Calculated properties

Compound; Theory; Remark; Hf-Si distance (new bond in the first product) [Å]; Hf-Si Mayer bond order (new bond in the first product); Hirshfeld charge on the Hf in the first product [e]
gas-phase silyl group transfer between HfF4 and SiHCl3 producing Hf(SiCl3)F3 and HF; ωB97X-D3(BJ); an atom bridges the metal and another atom in the product; 2.67; 0.72; 0.81